DFT results

FePdAl2 (P4/mmm) by mBEEF -> density of states within about 0.2 eV of the Fermi level 0.228 states/eV per atom, mean Fermi velocity 6.156 10⁵ m/s
B19 TiPt by DFT-LDA -> density of states within about 0.2 eV of the Fermi level 1.029 states/eV per atom, mean Fermi velocity 3.318 10⁵ m/s
Hf2Ir6C (Fm-3m) by HSE06 hybrid DFT -> density of states within about 0.2 eV of the Fermi level 0.339 states/eV per atom
TiVGe2Si2 (C2) by HSEsol -> density of states within about 0.2 eV of the Fermi level 0.246 states/eV per atom
Ti4TaIr3 (I4/mmm) by HSE06 hybrid DFT -> density of states within about 0.2 eV of the Fermi level 0.226 states/eV per atom
TaRu3 (P63/mmc) by DFT (PBEsol) -> density of states within about 0.2 eV of the Fermi level 1.264 states/eV per atom
Cd2MgSe2Te (Immm), fixed Pb2MgSe2Te cell by r2SCAN+rVV10 -> density of states within about 0.2 eV of the Fermi level 0.076 states/eV per atom
LaPdZn2Si (Imm2) by r2SCAN meta-GGA -> density of states within about 0.2 eV of the Fermi level 0.469 states/eV per atom, Drude plasma energy (mean over directions) 4.777 eV, resistivity times mean free path, ρλ (mean over directions) 14.41 10⁻¹⁶ Ω m²